formula & case & theory & remark & smallest-magnitude principal value of the ¹¹⁹Sn hyperfine tensor [MHz] & principal ¹¹⁹Sn hyperfine coupling constant of intermediate magnitude [MHz] & tin-119 hyperfine tensor eigenvalue with the largest absolute value [MHz] \\
\hline
rutile tin dioxide & Au-on-Sn substitution (Au$_\text{Sn}$), charge 0, spin 1/2, about C2h symmetry, nucleus: Sn with 6 O at 2.05 to 2.07 Å, 5.73 Å from the atom with the most spin, mean of 4 alike & hybrid DFT (HSE06) & the isotropic part lacks core polarization & 6.44 & 6.84 & 7.26 \\